According to GFN1-xTB (tight binding), BP (R-3m) has a bulk modulus B$_0$ of 163 GPa. Measurements on BP (F-43m) find a bulk modulus of 173 GPa.

According to PET-OMat-S (machine-learned potential), PtNiSi4 (R-3m) has a bulk modulus B$_0$ of 136 GPa.

According to PBEsol, LiBaH3 (Pm-3m) has a bulk modulus B$_0$ of 42 GPa.

According to PET-OMat-S (machine-learned potential), Al$_2$InN$_2$As (P3m1) has a bulk modulus B$_0$ of 95 GPa.